## LiCoF$_4$ in P2$_1$/c, monoclinic
PBE results
remark: not the ground state
shortest distance from Li to its first shell of neighbours: 2.011 Å
longest distance from Li to its first shell of neighbours: 2.100 Å